Calculated properties

## Ca2Ni4InSb3 (P-4m2), Va_Ca⁰ center, 30-site supercell
DFT-LDA results
density of electronic states g(E) within roughly 0.4 eV on either side of the Fermi level: 0.602 states/eV per atom